DFT results

The (11-20) surface plane of Ca2Mg6Y (space group P6/mmm, #191) (d_slab = 13.6 Å) was studied in optPBE-vdW (remark: doubtful: it includes the strain energy of another functional's geometry), where its surface energy equals 0.83 J m-2. A neutral missing N atom (v_N) in Ba3SnN (space group P6_3/mmc, #194) (supercell size: 30 atoms, reference: pure elements) was studied in optPBE-vdW (remark: doubtful: it includes the strain energy of another functional's geometry), where its defect formation enthalpy ΔHf equals 0.69 eV. A Zn dopant on a Bi site (Zn_Bi) in kusachiite (Bi2CuO4) (1/8 substitution) was studied in PBEsol+DMFT (remark: not the ground state), where its largest lasting magnetic moment of any d shell in the paramagnetic regime equals 0.795 μ_B and its instantaneous d-shell moment (maximum over sites) equals 0.924 μ_B. Be substituting for Bi in La2BiO2 (space group I4/mmm) (1 in 5) was studied in OFR2 (remark: doubtful: it includes the strain energy of another functional's geometry), where its substitutional energy equals 3.04 eV. A 2D sheet of GeSe (space group R-3m, #166) (N = 4 layers) was studied in r2SCAN+rVV10, where its hole eff. mass (directional harmonic avg.) equals 0.424 m₀. Within r2SCAN meta-GGA, the (001) surface plane of Zr2N (space group I4_1/amd, #141) (d_slab = 9.5 Å) is found to have a work function φ of 3.25 eV. Within AM05, Fe3CoPtNi (space group Amm2) is found to have a magnetic moment per atom of 1.70 μB per atom. The (001) surface plane of In4Bi (space group C2/m, #12) (d_slab = 16.5 Å) was studied in GGA-PBEsol (remark: doubtful), where its DOS within ~0.2 eV of EF equals 0.469 states/eV per atom.